gaseous ReO(OH)⁻, doublet, anion of: hydroxooxorhenium by B2GP-PLYP-D3(BJ)//ωB97X-D3(BJ) -> electronic energy of the quartet relative to the doublet 0.62 eV